First-principles data

Q: What does PW91 give for a (010) slab of Sc2TiSiO7 [Cm, #8] (4.3 Å thick film)?
A: The ionization potential (IP) is 5.1 eV.

Q: What does r2SCAN meta-GGA give for MnP-type chromium(III) phosphide?
A: The DOS near E_F (about ±0.2 eV) is 0.734 states/eV per atom.

Task: estimate the GGA-PBEsol result for a neutral native arsenic interstitial in In3P2As [Pmm2, #25] (24-atom supercell, elemental reference states) (remark: doubtful).
Answer: formation enthalpy 2.7 eV

Q: What does HSE06 hybrid DFT give for the (111) surface of cubic Ag2O [Pn-3m] (8.1 Å film)?
A: The calculated minimum direct band gap is 1.591 eV.
As measured, bulk Ag2O (Pn-3m) has a band gap of 1.2 eV (300 K).